Computed values

compound  symmetry  method  mean electron mass [electron masses]  lab value
NiLi$_2$Cl$_4$  Cmmm, no. 65  r2SCAN+U  4.40  -
CaNi2(P2O7)2  P1  r2SCAN+U  32.00  -
ScGdS$_3$  Pnma, no. 62  r2SCAN  3.00  -
ZnMg$_2$N$_2$  C2/m, no. 12  r2SCAN  0.23  -
MgMnTeO6  P-31c  r2SCAN+U  4.20  -
FeLi$_8$O$_6$  P-1, no. 2  r2SCAN+U  5.60  -
NaP5  Pnma  r2SCAN  0.62  -
La2Zr2O7  C2/m  r2SCAN  0.56  -
BaGeB2S6  P1  r2SCAN  1.40  -
Cd$_4$KP$_3$  R-3m, no. 166  r2SCAN  0.10  -
C3H10CdNO7P  Cc, no. 9  r2SCAN+rVV10  1.30  -
MnCdPbF$_6$  P-31c, no. 163  r2SCAN+U  0.68  -
La2O2S  P63/mmc  r2SCAN  1.00  -
Tl$_3$NaCl$_6$  P2$_1$/c, no. 14  r2SCAN+rVV10  1.30  -
SrLaMnSbO6  Pc  r2SCAN+U  0.54  -
PuCoSrO$_6$  P-31c, no. 163  r2SCAN+U  8.60  -
VCs$_2$I$_4$Br$_2$  P-1, no. 2  r2SCAN+U+rVV10  3.60  -
LiZrNiAl  F-43m  r2SCAN  1.10  -
Ba2PuO2(AsO4)2  C2/m  r2SCAN  9.80  -
AlIn$_2$LaSe$_6$  C2/c, no. 15  r2SCAN+rVV10  0.58  -
ScTaCo2Sb2  Pmn21  r2SCAN  1.50  -
CuBr-IV  P4/nmm, no. 129  r2SCAN+rVV10  0.27  CuBr (zinc blende, F-43m): electron mass 0.21 m_e
Na3Np4O12  C2/c  r2SCAN  16.00  -
SnGa$_2$Br$_6$  R3, no. 146  r2SCAN+rVV10  0.85  -